First-principles data

1. Mg3Rh2Au (Cmmm): DFT (r2SCAN) free-carrier plasma energy without interband screening 5.03 eV, minimum unscreened plasma energy over polarizations 4.02 eV, plasmonic FOM (−Re ε/Im ε) at 633 nm 0.46, fraction of incident sunlight absorbed by an opaque specimen 36 %, visible transmittance T_vis at a film thickness of 10 nm 28 %, average interband dielectric loss factor ε″ over the 800–2500 nm band 35
2. NbFe4Pd (F-43m): DFT (r2SCAN) density of states at the Fermi level 0.41 per eV per atom
3. Ba2NF (Fd-3m): r²SCAN shifted to the HSE06 gap direct absorption coefficient at 589 nm 0.053 per μm, maximum theoretical PV efficiency for a 0.5-micrometer-thick absorber (direct absorption only) 14.9 %
4. C7H10BrNO4S (P-1): r²SCAN+rVV10 energy separation between the two highest valence bands 0.00 eV